Simulation summary

Compound & Space group & System & Method & Remark & Result & expt. \\
\hline
Ca$_{2}$SSe & R$\bar{3}$m & +0.75% (0001) biaxial strain & r2SCANh & - & calculated E$_{g}$^dir 4.074 eV & - \\
NaC$_{2}$O$_{2}$ & C2/m & - & DD-RSH-CAM & - & calculated E$_{g}$^dir 6.218 eV & - \\
ZnCd$_{2}$MgSe$_{4}$ & Pm & external pressure of 2 GPa & TASK & - & calculated E$_{g}$^dir 2.747 eV & - \\
ZnHg$_{2}$Cd$_{2}$Se$_{5}$ & R3m & +1.2% (10$\bar{1}$0) biaxial strain & r2SCAN0 & - & calculated E$_{g}$^dir 1.366 eV; E$_{strained}$ − E$_{unstrained}$ 1.992 meV per atom; average in-plane stress (tensile positive) 0.974 GPa & - \\
Cu$_{3}$SbS$_{4}$ & P$\bar{4}$3m & lattice fixed to that of Cu$_{3}$AsS$_{4}$ & hybrid DFT (HSE06) & doubtful & calculated E$_{g}$^dir 0.664 eV & unstrained Cu3SbS4 (famatinite, I-42m): band gap 0.74 eV (298 K) \\
GeC & P4$_{2}$/mnm & - & LAK & - & calculated E$_{g}$^dir 3.059 eV & - \\
Ga$_{2}$InP$_{3}$ & Cmc2$_{1}$ & -2.4% (100) biaxial strain & mBJ & - & calculated E$_{g}$^dir 1.890 eV & - \\
SnO & Pmn21 & +3.6% shear strain between [100] and [001] & hybrid DFT (HSE06) & - & calculated E$_{g}$^dir 2.773 eV & unstrained SnO (P4/nmm): smallest direct gap 2.5 eV \\
GeTiO$_{4}$ & Cc & +1% (100) biaxial strain & HSE12 & - & calculated E$_{g}$^dir 6.879 eV & - \\
KMgBiCl6 & P312 & - & PBEsol+D3 & - & calculated E$_{g}$^dir 3.939 eV & - \\
MgGa2GeN4 & I-42m & - & hybrid DFT (HSE06) & - & calculated E$_{g}$^dir 3.440 eV & - \\
GaSc$_{3}$N$_{4}$ & Cmmm & -1.5% (010) biaxial strain & hybrid DFT (HSE06) & - & calculated E$_{g}$^dir 1.570 eV & - \\